formula & space group & theory & remark & highest optical phonon frequency at Γ [cm⁻¹] \\
\hline
TiNb2Ga & P4/mmm & PET-OMat-S (machine-learned potential) & without LO-TO splitting & 266 \\
ordered Mo1.5W1.5Pt & R32 & DFT (PBEsol) & without LO-TO splitting & 266 \\